Calculated properties

compound; case; functional; remark; result
aqueous cleavage of the Si-H bond of SiH(NH2)2-H (a cluster model of hydrogen-rich nitride or polysilazane) by F⁻; 3 extra explicit H2O, [etchant] = 1 M, associative alternative to the lowest pathway found; ωB97M-V/C-PCM//B3LYP-D4; this method missed its lab check; Gibbs energy of activation at 25 °C taken as the largest increase from the reactants or any preceding minimum 95.1 kJ/mol
diamond (C); Li_C defect, charge +1, spin 1, about C3v symmetry, nucleus: C with 4 C at 1.54 to 1.57 Å, 4.45 Å from the atom with the most spin, mean of 3 alike; r2SCAN on HSE06 geometries; "may be spin-contaminated; in a test radical the isotropic part was over 25% off the all-electron value"; "A_iso(¹³C) -8.03 MHz; anisotropic ¹³C HFC A_aniso (A∥ = A_iso + 2A_aniso) -1.65 MHz"
amorphous InGaZnO4 with 6.9 OH/nm²; "band of the bend of OH bonded to two Zn (mixed with the bend of OH bonded to Ga; the higher in wavenumber of 2 such; one mode per cell) at the reacting site before the step O-H* + O-AlMe2* → (O)2AlMe* + CH4 (earlier: AlMe3 monomer binds at O-H and loses Me as CH4), cell area 1.2 nm²"; r2SCAN+rVV10; "one small patch, and a learned potential made the glass; noisy force constants"; assigned motion's contribution to the vibrational band 50 %
Si(110) with H termination away from the reaction site; reaction SiH3Cl(g) → SiH3* + Cl* (dissociative adsorption) at two top atoms that face each other across a trough (bare Si and bare Si), 1.25 nm² surface cell; rev-vdW-DF2//r2SCAN+rVV10; r2SCAN+rVV10 missed its lab check on barriers; "activation energy from the adsorbed state 0.22 eV; transition-state energy relative to the separated reactants -0.02 eV; backward reaction barrier 2.33 eV; energetic span of the reaction path (largest rise from any state to a later one) 0.22 eV"